{"formula": "InTe", "sg": "P63/mmc", "case": "sheet, 1 layer", "xc": "r2SCAN+D3(BJ)", "average nearest-neighbor distance [Å]": 2.814, "out-of-plane distance between the outermost atoms [Å]": 5.542, "a [Å]": 4.312}
{"formula": "NiCuAl3", "sg": "P3m1", "case": "(11-20) surface, 6.1 Å film", "xc": "DFT-PBEsol", "average nearest-neighbor distance [Å]": 2.412, "slab thickness between the outermost nuclei [Å]": 4.198, "separation of the closest pair of atoms [Å]": 2.347}
{"formula": "ZrPtGe", "sg": "F-43m", "case": "(110) surface, 6.5 Å film", "xc": "DFT-PBEsol", "average nearest-neighbor distance [Å]": 2.581, "slab thickness between the outermost nuclei [Å]": 4.387, "separation of the closest pair of atoms [Å]": 2.525}
{"formula": "cobalt", "case": "(110)-oriented slab, about 9 Å thick, with Pd for the outermost Co", "xc": "DFT-PBEsol", "average nearest-neighbor distance [Å]": 2.414, "out-of-plane distance between the outermost atoms [Å]": 7.650, "separation between a replacement atom and the closest atom in the rest of the thin film [Å]": 2.556}
{"formula": "Mg4S3Te(11-20)", "sg": "P3m1", "case": "8.3 Å film", "xc": "DFT-PBEsol", "average nearest-neighbor distance [Å]": 2.432, "slab thickness between the outermost nuclei [Å]": 7.481, "separation of the closest pair of atoms [Å]": 2.348}
{"formula": "PtAs2", "sg": "P-3m1", "case": "(11-20) surface, 3.6 Å film", "xc": "DFT-PBE", "average nearest-neighbor distance [Å]": 2.467, "slab thickness between the outermost nuclei [Å]": 1.865, "separation of the closest pair of atoms [Å]": 2.467}
{"formula": "Pd2Ni3(1 0 0)", "sg": "C2/m", "case": "3.7 Å film", "xc": "DFT-PBE", "average nearest-neighbor distance [Å]": 2.503, "slab thickness between the outermost nuclei [Å]": 2.852, "separation of the closest pair of atoms [Å]": 2.500}
{"formula": "rutile HfO2", "sg": "P42/mnm", "case": "(100) surface, 9.6 Å film", "xc": "DFT-PBEsol", "average nearest-neighbor distance [Å]": 1.995, "slab thickness between the outermost nuclei [Å]": 9.160, "separation of the closest pair of atoms [Å]": 1.969}
{"formula": "Li2SbNbO6(11-20)", "sg": "R-3", "case": "7.8 Å film", "xc": "DFT-PBE", "average nearest-neighbor distance [Å]": 1.926, "slab thickness between the outermost nuclei [Å]": 7.109, "separation of the closest pair of atoms [Å]": 1.771}
{"formula": "w-BN", "sg": "P63mc", "case": "(10-10) surface, 4.4 Å film", "xc": "DFT-r2SCAN", "average nearest-neighbor distance [Å]": 1.419, "slab thickness between the outermost nuclei [Å]": 3.463, "separation of the closest pair of atoms [Å]": 1.419}
{"formula": "MnCoNi2", "sg": "Pmmm", "case": "(110) surface, 6.1 Å film", "xc": "DFT-PBEsol", "remark": "not the ground state", "average nearest-neighbor distance [Å]": 2.410, "slab thickness between the outermost nuclei [Å]": 4.502, "separation of the closest pair of atoms [Å]": 2.388}
{"formula": "TiIrSi2(0 0 1)", "sg": "P2_1/m", "case": "12.0 Å film", "xc": "DFT-PBEsol", "average nearest-neighbor distance [Å]": 2.406, "slab thickness between the outermost nuclei [Å]": 11.26, "separation of the closest pair of atoms [Å]": 2.365}
{"formula": "lithium hexafluorohafnate(10-10)", "sg": "P-31m", "case": "12.9 Å film", "xc": "DFT-PBEsol", "average nearest-neighbor distance [Å]": 1.967, "slab thickness between the outermost nuclei [Å]": 11.44, "separation of the closest pair of atoms [Å]": 1.876}
{"formula": "sodium lutetium sulfide(11-20)", "sg": "R-3m", "case": "3.8 Å film", "xc": "DFT (LDA)", "average nearest-neighbor distance [Å]": 2.539, "slab thickness between the outermost nuclei [Å]": 2.147, "separation of the closest pair of atoms [Å]": 2.477}
{"formula": "fcc silver(1 1 0)", "case": "8.6 Å film", "xc": "DFT-PBEsol", "average nearest-neighbor distance [Å]": 2.805, "slab thickness between the outermost nuclei [Å]": 7.008, "separation of the closest pair of atoms [Å]": 2.804}
{"formula": "CdZn2S2Se(1 0 0)", "sg": "Imm2", "case": "4.0 Å film", "xc": "DFT-PBE", "average nearest-neighbor distance [Å]": 2.323, "slab thickness between the outermost nuclei [Å]": 4.393, "separation of the closest pair of atoms [Å]": 2.259}